Simulation summary

formula	case	theory	remark	result
SiOCH, modeled as methylated amorphous SiO2 with 2.8 Si-CH3 and 1.4 OH per nm²	reaction O-H* + Ru(dmbd)(CO)3 → O-Ru(CO)3(dmbd·H)* (Ru(dmbd)(CO)3 = tricarbonyl(2,3-dimethylbutadiene)ruthenium) at a full inhibitor layer of acetic acid (bound by AcOH + OH* → C2H3O2* + H2O; 0.7 per nm²), 1.45 nm² cell, gas at 10 Pa	transition-state theory on rev-vdW-DF2//r2SCAN+rVV10	not checked against measurements; an unconfirmed saddle; one patch of a glass that a learned potential made; the product can fall back, so it assumes a further step that takes 1 s; the slab may have a lower form; with estimated vibrations	log10 of the net rate per site in s⁻¹ at 150 °C, ignoring competing reactions -34.8; log10 of the net rate per site in s⁻¹ at 250 °C, ignoring competing reactions -31.1; log10 of the net rate per site in s⁻¹ at 350 °C, ignoring competing reactions -28.5
amorphous InGaZnO4 of low density (5.24 g/cm³)	Zn atom (bonded to 4 O at 1.85 to 2.16 Å), defect-free, quenched sample 7	HSE06 on r2SCAN geometries	such values missed their lab check; a learned potential made the glass; the sign means little, as η is near 1	C_Q (e²qQ/h) of ⁶⁷Zn 28.7 MHz
amorphous HfO2 with 6.7 F/nm²	etch step *HfF5 + *O + HF(g) + HF(g) → *HfF5-F + *O-H + HF(g) (HF splitting its H-F bond over HfF5 and O, with a second HF as the proton's relay), at a site where one Hf atom starts bonded to F at 1.89, F at 2.06, F at 2.09, F at 2.15, F at 2.16, O at 1.96 Å, 1.19 nm² cell	r2SCAN+rVV10	one patch of a glass that a learned potential made; one site of one small amorphous model; the surface is metastable, as it has a lower form	zero-point vibrational energy correction to the barrier from the adsorbed state -0.06 eV; zero-point contribution to the energy of the transition state above the separated reactants 0.12 eV; ΔZPE of co-adsorption of both reactants, pre-reaction 0.17 eV; ZPE(separated products) − ZPE(separated reactants) 0.08 eV
F-covered Si(111)	reaction H2(g) + F* → H* + HF(g) (exchange with a surface group; the two bonds swap partners) at a surface Si atom, 1.15 nm² cell	r2SCAN+rVV10	-	d(H–Si) at the TS (bond formed) 1.69 Å; d(H–F) at the TS (bond formed) 1.22 Å; R(H-H) in the transition-state geometry, bond broken 0.97 Å; TS bond length of the Si–F bond that is cleaved 1.98 Å; νi(TS), lower bound 1084 cm⁻¹